First-principles data

RPBE on rescaled r²SCAN geometries gives an unsupported (110) film with a thickness of 0.63 nm, made of TaC (Fm-3m, #225) (number of atomic layers: 4, T: 300 K, transport axis: [1-10]) (remark: not checked against measurements) a ballistic conductance per unit width for a Fermi level shift of -0.2 eV of 6.22 G₀/nm, a ballistic conductance per unit width for a Fermi level shift of -0.1 eV of 6.24 G₀/nm, a ballistic conductance per unit width for a Fermi level shift of +0.1 eV of 5.79 G₀/nm and a ballistic conductance per unit width for a Fermi level shift of +0.2 eV of 5.64 G₀/nm.
PBEsol on rescaled r²SCAN geometries predicts that an unsupported (10-11) film with a thickness of 1.05 nm, made of Re (P63/mmc, #194) (10 atomic layers, both surfaces Re-terminated and cleaved 0.35 Å above the next layer, T = 300 K, transport along [11-2-3]) (remark: not checked against measurements) has a width-normalized ballistic conductance of 8.95 G₀/nm, a ballistic electrical conductance divided by cross-section area of 0.661 ×10¹⁵ S/m², a ballistic conductance per area normalized to the bulk value of 0.464 and a σ/σ_bulk in the constant relaxation time approximation with τ = τ_bulk of 0.203.
PBEsol + non-self-consistent spin-orbit coupling on rescaled r²SCAN geometries gives an unsupported (111) film with a thickness of 0.43 nm, made of RhAl (Pm-3m, #221) (5-atomic-layer slab, Al termination on both surfaces, 300 K, current ∥ [10-1]) (remark: not checked against measurements) a width-normalized ballistic conductance of 3.23 G₀/nm, a ballistic electrical conductance divided by cross-section area of 0.584 ×10¹⁵ S/m², a ballistic conductance per area normalized to the bulk value of 1.39 and a σ/σ_bulk in the constant relaxation time approximation with τ = τ_bulk of 0.789.
PBEsol on rescaled r²SCAN geometries predicts that an unsupported (0001) film with a thickness of 1.9 nm, made of VSi2 (P6222, #180) (number of atomic layers: 9, T: 300 K, transport axis: [11-20]) (remark: not checked against measurements) has a width-normalized ballistic conductance of 9.25 G₀/nm, a ballistic electrical conductance divided by cross-section area of 0.378 ×10¹⁵ S/m², a ballistic conductance per area normalized to the bulk value of 0.879, a σ/σ_bulk in the constant relaxation time approximation with τ = τ_bulk of 0.787 and a ratio of majority-spin to total ballistic conductance of 48 %.
PBEsol on rescaled r²SCAN geometries gives a free-standing 0.73 nm thick (001) film of ZrSi2 (Cmcm) (4 atomic layers, 300 K, current along [1-10]) (remark: not checked against measurements) a ballistic conductance per unit width for a Fermi level shift of -0.2 eV of 4.43 G₀/nm, a ballistic conductance per unit width for a Fermi level shift of -0.1 eV of 4.91 G₀/nm, a ballistic conductance per unit width for a Fermi level shift of +0.1 eV of 4.43 G₀/nm and a ballistic conductance per unit width for a Fermi level shift of +0.2 eV of 3.97 G₀/nm.
PBEsol predicts that an unsupported (0001) film with a thickness of 0.79 nm, made of Co (P63/mmc, #194) (4 layers of atoms, upper face decorated with ordered nitrogen adatoms (9.6 nm⁻²), J ∥ [1-100], T = 300 K) (remark: not checked against measurements; a lower magnetic state may have been missed) has a width-normalized ballistic conductance of 11.0 G₀/nm, a ballistic electrical conductance divided by cross-section area of 1.08 ×10¹⁵ S/m², a ballistic conductance per area normalized to the bulk value of 0.991, a σ/σ_bulk in the constant relaxation time approximation with τ = τ_bulk of 0.652, a ratio of majority-spin to total ballistic conductance of 41 % and a G_bal/G_bal,clean along the same crystal direction of 0.895.
RPBE on rescaled r²SCAN geometries predicts that an unsupported (001) film with a thickness of 1.17 nm, made of MoSi2 (I4/mmm, #139) (9 atomic layers, Si termination top and bottom, bulk-truncated d12(Si–Mo) = 1.29 Å, ordered N adatoms (9.7 nm⁻²) on the top face only, 300 K, I ∥ [010]) (remark: not checked against measurements) has a ballistic conductance per unit width for a Fermi level shift of -0.2 eV of 3.29 G₀/nm, a ballistic conductance per unit width for a Fermi level shift of -0.1 eV of 4.07 G₀/nm, a ballistic conductance per unit width for a Fermi level shift of +0.1 eV of 6.28 G₀/nm and a ballistic conductance per unit width for a Fermi level shift of +0.2 eV of 7.06 G₀/nm.
RPBE on rescaled r²SCAN geometries predicts that an unsupported (001) film with a thickness of 0.71 nm, made of TiSi2 (Cmcm, #63) (number of atomic layers: 4, T: 300 K, transport axis: [100]) (remark: not checked against measurements) has a ballistic conductance per unit width for a Fermi level shift of -0.2 eV of 4.77 G₀/nm, a ballistic conductance per unit width for a Fermi level shift of -0.1 eV of 4.56 G₀/nm, a ballistic conductance per unit width for a Fermi level shift of +0.1 eV of 4.18 G₀/nm and a ballistic conductance per unit width for a Fermi level shift of +0.2 eV of 3.29 G₀/nm.